We ran r²SCAN on tetragonal HfZrC2 (P4/mmm) and found that its specific surface energy of the easiest face in its most favourable termination is 1.68 J/m2 and its electron work function for the energetically most favorable surface orientation and termination is 3.93 eV.
When cubic Sc3AlN (Pm-3m) is calculated with r²SCAN, the specific surface energy of the easiest face in its most favourable termination is 1.30 J/m2 and the electron work function for the energetically most favorable surface orientation and termination is 3.37 eV.
When HfNbSn (I4/mmm) is calculated with r²SCAN, the specific surface energy of the easiest face in its most favourable termination is 1.20 J/m2 and the electron work function for the energetically most favorable surface orientation and termination is 3.76 eV.
When rhombohedral BaLa2Ru (R-3m) is calculated with r²SCAN, the specific surface energy of the easiest face in its most favourable termination is 0.39 J/m2.
We ran r2SCAN+rVV10 on AcFeN2 (P3121) and found that its specific surface energy of the easiest face in its most favourable termination is 1.38 J/m2.
We ran r2SCAN+rVV10 on monoclinic Y2Zr3Si4 (P21/c) and found that its specific surface energy of the easiest face in its most favourable termination is 1.54 J/m2 and its electron work function for the energetically most favorable surface orientation and termination is 3.27 eV.
When La3O3Se (R-3) is calculated with r2SCAN+rVV10, the specific surface energy of the easiest face in its most favourable termination is 0.69 J/m2.
When tetragonal Sc3Rh5B2 (P4/mbm) is calculated with r²SCAN, the specific surface energy of the easiest face in its most favourable termination is 2.15 J/m2.
When orthorhombic Y2Co2Al (Immm) is calculated with PBEsol, the specific surface energy of the easiest face in its most favourable termination is 0.92 J/m2.
We ran r²SCAN on cubic Ti6Rh7Ga16 (Fm-3m) and found that its specific surface energy of the easiest face in its most favourable termination is 0.97 J/m2 and its electron work function for the energetically most favorable surface orientation and termination is 4.32 eV.
We ran r2SCAN+rVV10 on orthorhombic La6Sn3O2 (Cmmm) and found that its specific surface energy of the easiest face in its most favourable termination is 0.84 J/m2.
We ran r²SCAN on Sc3SbS (C2/c) and found that its specific surface energy of the easiest face in its most favourable termination is 0.81 J/m2 and its electron work function for the energetically most favorable surface orientation and termination is 3.35 eV.
When cubic Zr4Zn2N (Fd-3m) is calculated with r²SCAN, the specific surface energy of the easiest face in its most favourable termination is 1.76 J/m2 and the electron work function for the energetically most favorable surface orientation and termination is 4.04 eV.
When ZrGe (Cmcm) is calculated with r²SCAN, the specific surface energy of the easiest face in its most favourable termination is 1.18 J/m2 and the electron work function for the energetically most favorable surface orientation and termination is 4.38 eV.
When MnFeCo6 (Amm2) is calculated with r2SCAN+rVV10, the specific surface energy of the easiest face in its most favourable termination is 2.71 J/m2 and the electron work function for the energetically most favorable surface orientation and termination is 4.88 eV.
We ran r²SCAN on tetragonal Fe2Co2Al (I4/mmm) and found that its specific surface energy of the easiest face in its most favourable termination is 2.23 J/m2 and its electron work function for the energetically most favorable surface orientation and termination is 4.72 eV.
We ran r²SCAN on cubic LiRh2Bi (Fm-3m) and found that its specific surface energy of the easiest face in its most favourable termination is 0.49 J/m2 and its electron work function for the energetically most favorable surface orientation and termination is 3.35 eV.
When InTi4N3 (P63/mmc) is calculated with r²SCAN, the specific surface energy of the easiest face in its most favourable termination is 1.84 J/m2 and the electron work function for the energetically most favorable surface orientation and termination is 3.37 eV.
When monoclinic Ta2TeS3 (P21/m) is calculated with r²SCAN, the specific surface energy of the easiest face in its most favourable termination is 0.05 J/m2 and the electron work function for the energetically most favorable surface orientation and termination is 4.79 eV.
When Sr3Ni2Ga3 (Cmcm) is calculated with r²SCAN, the specific surface energy of the easiest face in its most favourable termination is 0.44 J/m2.
When cubic ScPd6Cu (Fm-3m) is calculated with r²SCAN, the specific surface energy of the easiest face in its most favourable termination is 1.26 J/m2 and the electron work function for the energetically most favorable surface orientation and termination is 5.00 eV.
When tetragonal Fe4GaAl3 (I4/mmm) is calculated with r²SCAN, the specific surface energy of the easiest face in its most favourable termination is 1.10 J/m2 and the electron work function for the energetically most favorable surface orientation and termination is 4.15 eV.
When Sc2Rh5P2 (P4/mmm) is calculated with r²SCAN, the specific surface energy of the easiest face in its most favourable termination is 1.05 J/m2 and the electron work function for the energetically most favorable surface orientation and termination is 2.75 eV.
We ran r²SCAN on rhombohedral Sc8ZrN6 (R-3) and found that its specific surface energy of the easiest face in its most favourable termination is 1.58 J/m2 and its electron work function for the energetically most favorable surface orientation and termination is 4.52 eV.
When ThNiSn (F-43m) is calculated with r2SCAN+rVV10, the specific surface energy of the easiest face in its most favourable termination is 1.14 J/m2 and the electron work function for the energetically most favorable surface orientation and termination is 3.44 eV.
When monoclinic La4Ru (C2/m) is calculated with r²SCAN, the specific surface energy of the easiest face in its most favourable termination is 0.56 J/m2 and the electron work function for the energetically most favorable surface orientation and termination is 2.66 eV.
We ran r²SCAN on Tl2Sc3Te6 (C2/m) and found that its specific surface energy of the easiest face in its most favourable termination is 0.15 J/m2.
We ran r²SCAN on tetragonal Ta2Te (P4/nmm) and found that its specific surface energy of the easiest face in its most favourable termination is 0.09 J/m2 and its electron work function for the energetically most favorable surface orientation and termination is 3.74 eV.
We ran r²SCAN on orthorhombic LiCu2Zn2 (Cmcm) and found that its specific surface energy of the easiest face in its most favourable termination is 0.96 J/m2.
We ran r²SCAN on ZrPdSi (Pnma) and found that its specific surface energy of the easiest face in its most favourable termination is 1.84 J/m2.
When orthorhombic copper germanium telluride (Imm2) is calculated with r2SCAN+rVV10, the specific surface energy of the easiest face in its most favourable termination is 0.32 J/m2 and the electron work function for the energetically most favorable surface orientation and termination is 4.28 eV.
We ran PBEsol on AgNb2Te4 (C2/m) and found that its specific surface energy of the easiest face in its most favourable termination is 0.21 J/m2 and its electron work function for the energetically most favorable surface orientation and termination is 5.02 eV.